First-principles data

When SbAsSe (P4/nmm, no. 129) is calculated with PBEsol+SOC, the density of states within about 0.2 eV of the Fermi level is 0.353 states/eV per atom.
We ran r2SCAN on Au3TaTe4 (P-42m, no. 111) (+1% isotropic strain within the (001) plane) and found that its density of states within about 0.2 eV of the Fermi level is 0.086 states/eV per atom, its energy relative to the unstrained cell is 0.764 meV/atom and its mean in-plane stress, positive in tension is 0.435 GPa.
When La2Ni4InSi3 (P-4m2, no. 115) is calculated with r2SCAN-L, the density of states within about 0.2 eV of the Fermi level is 0.690 states/eV per atom.
When RuRhPtAl (F-43m, no. 216) (at the lattice parameters of RuCoPtAl) is calculated with SOGGA, the density of states within about 0.2 eV of the Fermi level is 1.314 states/eV per atom and the mean Fermi velocity is 2.346 10⁵ m/s.
We ran WC on TiRuNi2Si5 (P3m1) and found that its density of states within about 0.2 eV of the Fermi level is 0.304 states/eV per atom.
We ran PBEsol on LaIrSn2 (Cmcm, no. 63) (at the lattice parameters of LaIrGa2) and found that its density of states within about 0.2 eV of the Fermi level is 0.411 states/eV per atom.
We ran r2SCAN on Cd2Pb2SnSe5 (I4/mmm, no. 139) (at 4 GPa) and found that its density of states within about 0.2 eV of the Fermi level is 0.080 states/eV per atom.
We ran LDA+SOC on SbSO (I4/mmm, no. 139) (at 6 GPa) and found that its density of states within about 0.2 eV of the Fermi level is 0.108 states/eV per atom.
We ran LDA on MnAu4CuGa2 (P4/mmm) (remark: not the ground state) and found that its density of states within about 0.2 eV of the Fermi level is 0.341 states/eV per atom, its spin polarisation near the Fermi level is -5.86 % and its largest spin moment on one atom is 3.479 μB.
We ran PBEsol on Cr5Ga2C3 (R-3m, no. 166) and found that its density of states within about 0.2 eV of the Fermi level is 0.996 states/eV per atom.
When Cu2GeSTe2 (Imm2, no. 44) is calculated with PBEsol, the density of states within about 0.2 eV of the Fermi level is 0.262 states/eV per atom.
We ran v2-sregTM on Y2CoNi (P4/mmm, no. 123) and found that its density of states within about 0.2 eV of the Fermi level is 0.535 states/eV per atom, its mean Fermi velocity is 5.167 10⁵ m/s, its spin polarisation near the Fermi level is 23.87 % and its largest spin moment on one atom is 1.222 μB.
When CdSn2Se2Te (I4/mmm, no. 139) is calculated with r2SCAN, the density of states within about 0.2 eV of the Fermi level is 0.187 states/eV per atom.
When AuSn4Sb (R-3m, no. 166) is calculated with HLE17, the density of states within about 0.2 eV of the Fermi level is 0.434 states/eV per atom.
When Hf2TaS5Te (P3m1, no. 156) (biaxially strained by +1.6% in the (0001) plane, cell otherwise fixed) is calculated with rMS-RPBEl, the density of states within about 0.2 eV of the Fermi level is 0.371 states/eV per atom.
When PdNi3GeSi3 (R3, no. 146) (-2% strain applied along the [11-20] axis) is calculated with r2SCAN, the density of states within about 0.2 eV of the Fermi level is 0.332 states/eV per atom, the energy relative to the unstrained cell is 1.692 meV/atom and the uniaxial stress, positive in tension is -2.203 GPa.
We ran LDA on NbCo3Al2 (P4/mmm) and found that its density of states within about 0.2 eV of the Fermi level is 0.529 states/eV per atom.
When Zr2CoNi (Amm2, no. 38) (-1% strain applied along the [001] axis) is calculated with r2SCAN, the density of states within about 0.2 eV of the Fermi level is 0.831 states/eV per atom, the mean Fermi velocity is 3.055 10⁵ m/s, the energy relative to the unstrained cell is 0.417 meV/atom and the uniaxial stress, positive in tension is -0.797 GPa.
When antifluorite Be2Si is calculated with LDA, the density of states within about 0.2 eV of the Fermi level is 0.135 states/eV per atom.
When Ba2RuHgN (P4/mmm) is calculated with LDA, the density of states within about 0.2 eV of the Fermi level is 0.538 states/eV per atom, the shear modulus (Hill average) is 35.97 GPa, the Young's modulus (Hill average) is 93.35 GPa, the elastic constant C11 is 127.3 GPa, the elastic constant C12 is 18.53 GPa and the elastic constant C13 is 38.84 GPa.
Experiment gives MnAl (τ, P4/mmm) an ordered moment of 1.94 μB (for Mn). When MnAl (P4/mmm, no. 123) is calculated with r2SCAN, the density of states within about 0.2 eV of the Fermi level is 0.510 states/eV per atom, the mean Fermi velocity is 5.298 10⁵ m/s, the spin polarisation near the Fermi level is -45.37 % and the largest spin moment on one atom is 2.719 μB.
When D022-TiNi3 is calculated with BEEF-vdW, the density of states within about 0.2 eV of the Fermi level is 0.821 states/eV per atom, the mean Fermi velocity is 2.173 10⁵ m/s and the energy relative to the P63/mmc structure is 55.20 meV/atom.
We ran LAK on HfTi4MoSi4 (P4/m, no. 83) (+2.4% strain applied along the [110] axis) and found that its density of states within about 0.2 eV of the Fermi level is 0.405 states/eV per atom.
We ran PBEsol on Nb3B4 (Immm) (+0.8% biaxial strain in the (010) plane) and found that its density of states within about 0.2 eV of the Fermi level is 0.288 states/eV per atom, its energy relative to the unstrained cell is 2.293 meV/atom and its mean in-plane stress, positive in tension is 4.608 GPa.
We ran PBEsol on Ta4MgC2As (P-6m2, no. 187) and found that its density of states within about 0.2 eV of the Fermi level is 0.372 states/eV per atom, its shear modulus (Hill average) is 108.2 GPa, its Young's modulus (Hill average) is 266.6 GPa, its elastic constant C11 is 309.5 GPa, its elastic constant C12 is 66.24 GPa and its elastic constant C13 is 120.3 GPa.
When Mg3Pd4Cd2 (P-3m1, no. 164) (at the lattice parameters of Mg3Pd4In2) is calculated with PBEsol, the density of states within about 0.2 eV of the Fermi level is 0.350 states/eV per atom, the elastic constant C11 is 169.2 GPa, the elastic constant C12 is 80.20 GPa, the elastic constant C13 is 55.06 GPa, the elastic constant C33 is 149.7 GPa and the elastic constant C44 is 19.92 GPa.
When Sr2Zn3Al5 (P-4m2, no. 115) (biaxially strained by +3% in the (110) plane, cell otherwise fixed) is calculated with r2SCAN (remark: doubtful), the density of states within about 0.2 eV of the Fermi level is 0.349 states/eV per atom.
We ran rVV10 on ZrNi2Si2 (I4/mmm, no. 139) (biaxially strained by +2% in the (001) plane, cell otherwise fixed) and found that its density of states within about 0.2 eV of the Fermi level is 0.563 states/eV per atom.
We ran LDA+SOC on LaCoPdSb2 (P4/nmm) and found that its density of states within about 0.2 eV of the Fermi level is 0.496 states/eV per atom.
We ran r2SCAN on Sr2ZnGa (R3m) and found that its density of states within about 0.2 eV of the Fermi level is 0.884 states/eV per atom and its mean Fermi velocity is 3.329 10⁵ m/s.
When Hf5TeS3 (Cm) is calculated with LDA, the density of states within about 0.2 eV of the Fermi level is 0.504 states/eV per atom.
We ran PBEsol on TiVIr6 (P-6m2, no. 187) and found that its density of states within about 0.2 eV of the Fermi level is 0.608 states/eV per atom, its shear modulus (Hill average) is 194.5 GPa, its Young's modulus (Hill average) is 489.5 GPa, its elastic constant C11 is 624.3 GPa, its elastic constant C12 is 194.8 GPa and its elastic constant C13 is 185.4 GPa.